crystal  symmetry  case  method  remark  γ_surf [J/m2]
orthorhombic Tb3Pd3Ga8(021) surface  Imm2  -  r2SCAN  -  1.2
tetragonal Ba4Sm2Cu5SbO14(100) surface  P4/mbm  -  r2SCAN  -  1.2
NaMg16Zn15HTe31  Cm  (111) surface  r2SCAN  -  0.3
orthorhombic AcCuAs2(051) surface  Imm2  -  r²SCAN+rVV10  -  1.1
monoclinic Co4SiP3(10-1) surface  Pm  -  r2SCAN  -  1.8
Sr4PtBO3N  Imm2  (011) surface  r²SCAN+rVV10  -  0.8
hexagonal Cs3As(0001) surface  P6_3cm  -  r²SCAN+rVV10  may be polar  0.3
trigonal Au5Bi2Sb4(0001) surface  P-3m1  -  LDA  -  0.4
hexagonal BeWN2(0001) surface  P6_3mc  -  r2SCAN  may be polar  2.7
tetragonal Nb4FeGa(101) surface  P4/mcc  -  r2SCAN  -  2.4
tetragonal Sr5Sn2O9(110) surface  P4_2/mnm  -  r2SCAN  -  1.0
Ti4Os5Ge  C2/m  (010) surface  r2SCAN  -  3.0